DFT results

* Ca2SrSb2 (P-3m1): diffusion Monte Carlo on cohesion (with LDA's fixed nodes) E_coh (DMC) 3.31 eV/atom
* Zr5Al3N (P63/mcm): DFT (r2SCAN) ρ 5.53 g/cm3, energy above the convex hull of competing phases 53 meV per atom, cohesive energy per atom 5.68 eV/atom, DOS at the Fermi level 0.63 per eV per atom
* BeGeP2 (I-42d): AFQMC on cohesion (against r2SCAN) cohesive energy correction ΔE_coh from AFQMC 0.05 eV/atom
* VW3 (Fm-3m), (221) surface: DFT (r2SCAN) surface formation energy 3.7 J/m^2
* Pd5Ni3 (P4/mmm): DFT (r2SCAN) formation enthalpy 0.0 eV/atom
* HfZr3C2 (R-3m), plane: (0 0 1), along: 1 0 0: DFT (r2SCAN) (001)[100] ideal shear strength 9.9 GPa, shear strain at peak stress 25 %
* Zn5Se4S (I-4): hybrid DFT (HSE06) formation enthalpy -0.9 eV/atom
* VNdO3 (P21/m): r2SCAN+U (remark: 4f moments left out) max. atomic moment 1.49 Bohr magnetons, μ_0M_s 0.00 T, ferromagnetic stabilization energy relative to the lowest competing magnetic order -17 meV per magnetic atom
* Pb2TeSe(21-34) (R-3m): r2SCAN+rVV10 surface formation energy 0.4 J/m^2
* TiSc2O5(100) (Cmc21): DFT (r2SCAN) surface formation energy 1.0 J/m^2
* Hf2Co (I4/mcm): DFT (r2SCAN) ρ 12.85 g/cm3, energy above the convex hull of competing phases 63 meV per atom, cohesive energy per atom 6.03 eV/atom, DOS at the Fermi level 0.67 per eV per atom
* Ni4MgCa(111) (F-43m): DFT (r2SCAN) surface formation energy 1.5 J/m^2